Computed values

Formula  Symmetry  System  Functional  Remark  Result
Ta3MnRu4 intermetallic  P4/mmm  (100) surface plane  RPBE  on the TaMnRu2 side of (100), with the saddle 0.30 eV below the gas  activation barrier Ea for dissociating gaseous H2O on the surface, calculated with the RPBE functional 0.00 eV
TiGeSi  Cmcm  (010) surface  RPBE  on (010), O next to Ge, H to Ge and Ti  activation barrier Ea for dissociating gaseous H2O on the surface, calculated with the RPBE functional 1.15 eV; DFT-RPBE H2O dissociation barrier relative to the adsorbed molecule 1.21 eV; RPBE energy of the H2O dissociation transition state relative to the gas-phase molecule and clean surface 1.15 eV
YAgBi2  P4/nmm  (001) surface  RPBE  on the Y side of (001), O next to Y, H to Bi and Y  activation barrier Ea for dissociating gaseous H2O on the surface, calculated with the RPBE functional 0.24 eV; DFT-RPBE H2O dissociation barrier relative to the adsorbed molecule 0.84 eV; RPBE energy of the H2O dissociation transition state relative to the gas-phase molecule and clean surface 0.24 eV; RPBE dissociative adsorption energy of H2O (adjacent fragments) -0.35 eV
nickel phosphide (NiP)  Pbca  (010) surface plane  RPBE  on (010), next to P  activation barrier Ea for dissociating gaseous H2O on the surface, calculated with the RPBE functional 0.91 eV; RPBE energy of the H2O dissociation transition state relative to the gas-phase molecule and clean surface 0.91 eV; RPBE dissociative adsorption energy of H2O (adjacent fragments) -0.11 eV
Nb2NiAs  P21/m  (100) surface  RPBE  on (100), O next to Nb, H to Nb and Ni  activation barrier Ea for dissociating gaseous H2O on the surface, calculated with the RPBE functional 0.13 eV; DFT-RPBE H2O dissociation barrier relative to the adsorbed molecule 0.50 eV; RPBE energy of the H2O dissociation transition state relative to the gas-phase molecule and clean surface 0.13 eV
iron nickel germanide (Fe3Ni12Ge)  P4/mmm  (114) surface plane  RPBE  on (114), O next to Fe, H to Fe and Ni  activation barrier Ea for dissociating gaseous H2O on the surface, calculated with the RPBE functional 0.73 eV; DFT-RPBE H2O dissociation barrier relative to the adsorbed molecule 0.90 eV; RPBE energy of the H2O dissociation transition state relative to the gas-phase molecule and clean surface 0.735 eV
niobium molybdenum boride (NbMoB)  Cmcm  (111) surface plane  RPBE  on (111), O next to Nb, H to B and Nb  activation barrier Ea for dissociating gaseous H2O on the surface, calculated with the RPBE functional 0.00 eV; DFT-RPBE H2O dissociation barrier relative to the adsorbed molecule 0.55 eV; RPBE energy of the H2O dissociation transition state relative to the gas-phase molecule and clean surface 0.00 eV
Ti4C3N(100)  Pm-3m  -  RPBE  on the Ti2CN side of (100), O next to Ti, H to C and Ti  activation barrier Ea for dissociating gaseous H2O on the surface, calculated with the RPBE functional 0.21 eV; DFT-RPBE H2O dissociation barrier relative to the adsorbed molecule 0.46 eV; RPBE energy of the H2O dissociation transition state relative to the gas-phase molecule and clean surface 0.21 eV